Computed values

* c-boron nitride, vanadium at the B position, charge +1, spin 1/2, about D2d symmetry, nucleus: B with 4 N at 1.53 to 1.57 Å, 2.63 Å from the atom with the most spin, mean of 8 alike: r2SCAN on HSE06 geometries ¹¹B quadrupolar coupling constant CQ -0.45 MHz, N↑ − N↓ in the atom's Voronoi cell 0.009 electrons